Calculated properties

According to DFT (r2SCAN), the (101) surface of Al$_{2}$CoRu$_{2}$ [I4/mmm, tetragonal] (9.0 Å thick layer) (remark: doubtful) has a magnetization M of 0.70 μB/atom. At the MACE-MPA-0 (machine-learned potential) level, Ge-site Mn (site 2 of 2) in α-germanium nitride (sublattice concentration 1/12) shows a substitution energy of 0.82 eV. According to hybrid DFT (HSE06), the (001) surface of AgMgCl$_{3}$ [P2$_{1}$/m, monoclinic] (17.7 Å thick layer) has a calculated bandgap of 3.98 eV. According to PBEsol+U, a neutral Cu interstitial in SrNi2TeO6 [R3] (40-atom cell) has a net spin magnetization integrated over the cell of 1.001 μ_B and a maximum site-projected spin moment of 1.751 μ_B. According to HISS, the (100) surface of GaInSSe [Pmn2$_{1}$, orthorhombic] (9.7 Å thick layer) has an E$_{vac}$ − E$_{CBM}$ of 4.41 eV. According to r2SCAN+rVV10, Mo-site Mn (next to 8 Mo) in ordered W$_{0.25}$Mo$_{0.75}$ [Fm$\bar{3}$m, cubic] (sublattice concentration 1/24) (remark: doubtful: the moment doesn't fit the electron count, so bands are partly filled on this k-mesh) has a net spin magnetization integrated over the cell of 3.219 μ_B and a maximum site-projected spin moment of 3.495 μ_B. According to PET-OMat-S (machine-learned potential), Cu$_{5}$NiPt$_{2}$ [R3m, rhombohedral] has a B$_{0}$ of 171 GPa. According to r2SCAN-L, a neutral Ga-site vacancy in Al$_{3}$Ga$_{2}$Zn$_{2}$ [P$\bar{1}$, triclinic] (cell size N$_{atoms}$ = 28) has an electronic density of states near the Fermi level (within about 0.4 eV) of 0.370 states/eV per atom.